Simulation summary

According to r²SCAN, W migration by the interstitial mechanism in GeO2 (rutile, charge +3, unpaired electrons: 1) (remark: this method missed its lab check) has a migration barrier along [0 0 1] of 2.40 eV.
At the r2SCAN+U level, the (01-12) surface of zinc cobalt fluoride (ZnCoF6) [#148] (F termination above 2 F) shows a surface energy of 0.37 J/m^2.
According to HSE06, a nitrogen atom occupying an oxygen lattice site adjacent to a zinc atom occupying a tin lattice site (N_O–Zn_Sn) in cassiterite (SnO2) (remark: N_O–Zn_Sn(+5) may not be converged) has a metastable transition level ε(+5/+4) measured from the VBM of 1.36 eV and a metastable transition level ε(+5/+4) measured down from the CBM of 1.48 eV.
At the HSE06 level, a vacancy on the oxygen sublattice (V_O) in collinsite (Ca2Mg(PO4)2·2H2O) (Wyck. 2i, x/a = 0.07, y/b = 0.95, z/c = 0.28) (remark: further charges may be stable) shows a transition level ε(+2/0) measured from the VBM of 2.84 eV and a transition level ε(+2/0) measured down from the CBM of 4.63 eV.
At the DD-RSH-CAM level, a tin atom occupying an indium lattice site (Sn_In) in lanthanum indium sulfide (LaInS3) [#62] (remark: further charges may be stable) shows a transition level ε(+1/−1) measured from the VBM of 1.58 eV and a transition level ε(+1/−1) measured down from the CBM of 0.38 eV.
According to r2SCAN with HSE06 band edges, a vacancy on the silicon sublattice (V_Si) in Bi2SiO5 [#36] has a transition level ε(+4/+3) measured from the VBM of 0.27 eV, a transition level ε(+4/+3) measured down from the CBM of 3.75 eV, a transition level ε(0/−1) measured from the VBM of 1.89 eV and a transition level ε(0/−1) measured down from the CBM of 2.13 eV.
According to r2SCAN+rVV10, a LiClO4·3H2O(11-20) slab [#186] (half a layer of H termination above half a layer of H and O, from the bulk band edges) has an ionisation energy of 7.56 eV.
At the r²SCAN level, the (101) surface of strontium rhodium fluoride (SrRh2F11) [#140] (F termination above F and, on the other side, F termination above F and F) shows an average surface energy of 0.16 J/m^2 and a mean tensile surface stress averaged over in-plane directions of 0.4 N/m.